Simulation summary

- SnPb3S4 (Pm), Sb replacing Sn, substituted fraction x = 1/4: SevenNet-0 (machine-learned potential) (remark: doubtful: it includes the strain energy of another functional's geometry) substitution energy 0.59 eV
- CaYIr4 (F-43m), Sr substituting for Y, 1 in 4: DFT-HSE06 substitution energy 1.95 eV
- La3Ba5S8 (R-3m), Cs replacing Ba (site 2 of 3), substituted fraction x = 1/10: SG4 (remark: doubtful: it includes the strain energy of another functional's geometry) substitution energy 2.09 eV
- BeTe (R-3m), Se replacing Te, substituted fraction x = 1/26: r2SCAN+D4+SOC (remark: doubtful: it includes the strain energy of another functional's geometry) substitution energy -0.85 eV
- delafossite InAgO2 (R-3m), Se replacing In, substituted fraction x = 1/7: vdW-DF3-opt2 (remark: doubtful: it includes the strain energy of another functional's geometry) substitution energy 4.06 eV
- Al6C3N2 (R-3m), Ga replacing Al (next to 3 C), substituted fraction x = 1/24: r2SCAN+rVV10 substitution energy 1.26 eV
- Pd2Ta (Immm), Cd replacing Ta, substituted fraction x = 1/9: r2SCAN+SOC (remark: doubtful: it includes the strain energy of another functional's geometry) substitution energy 0.91 eV
- K2Zn3O4 (C2/c), N substituting for O (site 1 of 2), 1 in 16: SevenNet-0+D3(BJ) (machine-learned potential) substitution energy 3.92 eV
- Ag3Zr3S8 (R-3m), In replacing Ag (6-fold site), substituted fraction x = 1/6: DFT (LDA) (remark: doubtful: it includes the strain energy of another functional's geometry) substitution energy -2.05 eV
- Pd5LaCaP2 (P4/mmm), Sr replacing La, substituted fraction x = 1/4: DFT-PBEsol substitution energy 0.81 eV
- TiPt12Sn3 (P4/mmm), In substituting for Sn (site 1 of 2), 1 in 6: BEEF-vdW (remark: doubtful: it includes the strain energy of another functional's geometry) substitution energy -0.15 eV
- Co6TiP4 (P-6m2), S replacing P (6-fold site), substituted fraction x = 1/12: vdW-DF2 (remark: doubtful: it includes the strain energy of another functional's geometry) substitution energy 0.59 eV
- Cu2B2S3Se (C2), As replacing S (site 2 of 2), substituted fraction x = 1/12: DFT-r2SCAN substitution energy 1.61 eV
- Ti2Si3 (Fmmm), Zr replacing Ti (11-fold site), substituted fraction x = 1/12: r2SCAN+SOC substitution energy -0.47 eV
- Ni4Pt2FeMn (C2/m), Zn replacing Fe, substituted fraction x = 1/4: r2SCAN+rVV10 (remark: doubtful: it includes the strain energy of another functional's geometry) substitution energy -0.49 eV
- In2Ag2MgBa (C2/m), Rb replacing Ba, substituted fraction x = 1/4: DFT (LDA) (remark: doubtful: it includes the strain energy of another functional's geometry) substitution energy 1.29 eV